[PET-MAD-S 1.6 (machine-learned potential)] Ni1 Si1 (Pmmn), lattice parameters set to NiAl values: minimum optical phonon frequency ω_min at the Γ point (imaginary modes negative) = 61.21 cm⁻¹
[HSE06] Ir1 Ta1 (I4₁/amd): minimum optical phonon frequency ω_min at the Γ point (imaginary modes negative) = 111.3 cm⁻¹
[PBEsol] As2 Be1 In2 P2 Sn1 (C2), P = 2 GPa: minimum optical phonon frequency ω_min at the Γ point (imaginary modes negative) = 64.97 cm⁻¹
[r2SCAN+D4] Mg2LiInS4 (I-42m): minimum optical phonon frequency ω_min at the Γ point (imaginary modes negative) = 107.1 cm⁻¹, average ε∞ = 4.167, zero-frequency electronic refractive index (directional average) = 2.041, optical birefringence (extraordinary minus ordinary) = 0.026
[PBEsol] Ga1 Ge1 Ir2 Sr2 (P4mm): minimum optical phonon frequency ω_min at the Γ point (imaginary modes negative) = 98.28 cm⁻¹, ab-plane electron-phonon resistivity at 300 K = 39.54 μΩ-cm, phonon resistivity ρph parallel to c at T = 300 K = 28.57 μΩ-cm, electron-phonon coupling strength λ = 0.286, electronic MFP λe (T = 300 K) = 6.364 nm
[PBEsol] Ni1 Rh1 Sc2 (P4/mmm): minimum optical phonon frequency ω_min at the Γ point (imaginary modes negative) = 129.6 cm⁻¹
[HSE06] IrGaO4 (I41md): minimum optical phonon frequency ω_min at the Γ point (imaginary modes negative) = 146.6 cm⁻¹
[LDA] Ga3 P1 Sb2 (P3m1): minimum optical phonon frequency ω_min at the Γ point (imaginary modes negative) = 41.64 cm⁻¹